| formula | space group | case | functional | remark | result |
|---|---|---|---|---|---|
| HfWCN | P3m1 | neutral carbon-on-nitrogen antisite defect, supercell of 36 atoms | RPBE | - | DOS within ~0.4 eV of E_F 0.395 states/eV per atom |
| L12 Fe₃Pt (1 1 1) surface | Pm-3m | film thickness 4.2 Å | WC | - | magnetic moment 2.22 Bohr magnetons per atom |
| PbZr3O4F6 | Fm-3m | neutral F vacancy, 28-atom cell | GGA-PBEsol | doubtful | net spin magnetization integrated over the cell 0.066 μ_B; maximum local spin moment 0.008 μ_B |
| SiO₂ (silicon(IV) oxide) | P1 | gallium substituting for silicon (site 4 of 4), sublattice concentration 1/8 | GGA-PBE | - | net spin magnetization integrated over the cell 1 μ_B; maximum local spin moment 0.182 μ_B |
| LiFe₆Ge₄ (0001) surface | R-3m | film thickness 19.1 Å | SevenNet-l3i5 (machine-learned potential) | - | surface energy per unit area 1.31 J/m^2 |
| CGeSi₄ (1 0 0) surface | Imm2 | film thickness 5.4 Å | GGA-PBEsol | - | surface energy per unit area 1.24 J/m^2 |
| MoCr₂Ge₆ | C222 | - | GGA-PBE | - | cell volume per atom 14.5 A^3/atom |
| VMoN₂ | P-3m1 | - | r²SCAN | - | heat of formation -0.91 eV/atom |
| ordered ZnTe₀.₂₅Se₀.₇₅ | P-43m | - | LDA | doubtful: it includes the strain energy of another functional's geometry | energy of mixing ΔE_mix (reference states: ZnTe and ZnSe, both in space group F-43m) 18.61 meV atom⁻¹ |
| ordered Sb₂S₁.₅Se₁.₅ | Pmn2₁ | freestanding sheet, 1 monolayer | PBE+D3(BJ) | - | directionally averaged hole effective mass (harmonic mean) 0.405 mₑ |
| rock-salt titanium(III) nitride (0 0 1) surface | - | film thickness 4.2 Å | GGA-PBEsol | - | average nearest-neighbor distance 2.037 Å; slab thickness between the outermost nuclei 2.171 Å; minimum interatomic distance 2.037 Å |
| wurtzite carborundum | - | neutral carbon-on-silicon antisite defect, 36-atom host supercell, Si-rich regime | RPBE | doubtful: it includes the strain energy of another functional's geometry | formation enthalpy 4.03 eV |
| LiCuS (11-20) surface | P6₃/mmc | film thickness 5.8 Å | r2SCAN+D3(BJ) | - | computed E_g^dir 2.557 eV |
| Ge₅Si (0 1 0) surface | Imm2 | H-terminated 12.0 Å slab | GGA-PBE | - | computed E_gap 0.76 eV |
| CsCl-type SiRu | Pm-3m | neutral silicon-on-ruthenium antisite defect, supercell of 32 atoms | GGA-PBEsol | - | DOS within ~0.4 eV of E_F 0.256 states/eV per atom |
| Ta3CN2 | Ama2 | (010) surface, 9.1 Å film | GGA-PBE | - | DOS within ~0.2 eV of E_F 0.482 states/eV per atom |